DFT results

Crystal & System & Theory & Remark & Energy gain per atom on clustering of isolated adatoms (positive if clustering is favorable) [eV] & Cohesive energy per atom of the adsorbed cluster, including its bonding to the surface, vs. free atoms (positive = bound) [eV] & E_4 + E_2 − E$_N$ (adsorbed clusters, N the total number of atoms) [eV] \\
\hline
6-atom niobium nucleus on α-cristobalite SiO$_2$(101) bearing 4.9 single (non-geminal) silanols per nm² & most stable structure located, not reacted with the substrate & HSE06+D3(BJ)//r2SCAN+rVV10 & the same calculation in r2SCAN+rVV10 missed its lab check; rests on an intact structure that is metastable against reacting with the surface & 2.96 & 4.02 & 5.17 \\